Computed values

We ran PBEsol ΔSCF on r²SCAN+rVV10 geometries on a surface Ga atom (bonded to 3 O, and to Cl of the adsorbate; level with the adsorbate-free surface's top heavy atom; one of 2 alike) beside intact adsorbed HfCl4 on bare β-Ga<sub>2</sub>O<sub>3</sub> (010) surface (at a coverage of 0.73/nm²) (remark: its lab check passed, but had no case like this; the surface is metastable, as it has a lower form; at best metastable, as a reacted form is lower; a bond of the surface opens) and found that its Ga 2p3/2 BE shift from the substrate signal is 0.71 eV.
When a surface Ga atom (bonded to 3 N, and to N of the adsorbate; level with the adsorbate-free surface's top heavy atom) beside intact adsorbed SiH3(NiPr2) on clean GaN(10-10) (at a coverage of 1.01/nm²) is calculated with PBEsol ΔSCF on r²SCAN+rVV10 geometries (remark: its lab check passed, but had no case like this; at best metastable, as a reacted form is lower), the Ga 2p3/2 BE shift from the substrate signal is 0.35 eV.
When a surface Ga atom (bonded to 3 O, and to N of the adsorbate; 1.0 Å below the adsorbate-free surface's top heavy atom) beside the adsorbed product of the step O-H* + Ta(NtBu)(NEt2)3 → O-Ta(NtBu)(NEt2)2* + HNEt2 on amorphous InGaZnO<sub>4</sub> with 6.9 OH groups/nm² (at a coverage of 0.86/nm²) is calculated with HSE06 ΔSCF on r²SCAN+rVV10 geometries (remark: its lab check passed, but had no case like this; one small patch, and a learned potential made the glass; the surface is metastable, as it has a lower form; the product may have lower forms), the Ga 2p3/2 BE shift from the substrate signal is 0.23 eV.